Simulation summary

r2SCAN+rVV10 gives the ordered ScTe0.5S0.5 (01-15) surface (space group #160) a γ_surf of 0.88 J/m2.

r2SCAN meta-GGA gives the CaWN2 (0001) surface (space group #194) a γ_surf of 1.92 J/m2.

r2SCAN+D4 gives the (0001) surface of Sb4Te (space group R-3m) a γ_surf of 0.16 J/m2.

r2SCAN+rVV10 predicts that the NdCuBi2 (111) surface (space group #129) has a γ_surf of 0.85 J/m2.

r2SCAN meta-GGA gives the Li2MgGa4Te8 (100) surface (space group #1) a γ_surf of 0.33 J/m2.

r2SCAN meta-GGA gives the Re5B2P (112) surface (space group #140) a γ_surf of 2.41 J/m2.

r2SCAN meta-GGA predicts that the (10-11) surface of Y2Co17 (space group P63/mmc) has a γ_surf of 2.17 J/m2.

r2SCAN meta-GGA predicts that the (102) surface of Tl2Ba3O6 (space group I4/mmm) has a γ_surf of 0.68 J/m2.

r2SCAN+rVV10 predicts that the (120) surface of RbCdCl3 (space group Pnma) has a γ_surf of 0.36 J/m2.

r2SCAN meta-GGA gives the Ti2Nb2N3 (100) surface (space group #51) a γ_surf of 1.66 J/m2.

r2SCAN meta-GGA predicts that the Ta8Nb4N11 (0001) surface (space group #166) has a γ_surf of 2.78 J/m2.

r2SCAN+U+rVV10 gives the Cr3Ge2O7Cl3 (10-14) surface (space group #160) (remark: perhaps lowered by a distortion) a γ_surf of 0.74 J/m2.